Formula  Symmetry  Functional  Result
AgZn₃InS₅  P1  DFT (r2SCAN)  formation energy per atom -0.81 eV/atom
YCoSi  P4/nmm  DFT (r2SCAN)  total magnetic moment per atom 0.00 Bohr magnetons per atom